Computed values

r2SCAN+rVV10 gives the reaction O-H* + MoO2Cl2 → O-MoO2Cl* + HCl at a full inhibitor layer of pyrrole (bound by pyrrole + OH* → C4H4N* + H2O; 2.7 per nm²) on a-Al2O3 with an OH site density of 7.2 sites/nm² (A = 1.11 nm² per cell) (remark: one patch of a glass that a learned potential made; the slab has a lower form) a H–Cl distance of the forming or breaking bond in the activated complex of 1.45 Å, a Mo–O distance of the forming or breaking bond in the activated complex of 1.85 Å, an O–H distance of the forming or breaking bond in the activated complex of 1.36 Å and a Mo–Cl distance of the forming or breaking bond in the activated complex of 2.76 Å.
r2SCAN+rVV10 gives the reaction O-H* + MoO2Cl2 → O-MoO2Cl* + HCl at a full inhibitor layer of 2,2,6,6-tetramethyl-3,5-heptanedione (enol) (bound by Hthd + OH* → C11H19O2* + H2O; 1.4 per nm²), less one molecule per cell, on a-SiO2 with an OH site density of 4.1 sites/nm² (A = 1.45 nm² per cell) (remark: one patch of a glass that a learned potential made; the slab has a lower form) a H–Cl distance of the forming or breaking bond in the activated complex of 1.49 Å, a Mo–O distance of the forming or breaking bond in the activated complex of 2.04 Å, an O–H distance of the forming or breaking bond in the activated complex of 1.27 Å and a Mo–Cl distance of the forming or breaking bond in the activated complex of 2.78 Å.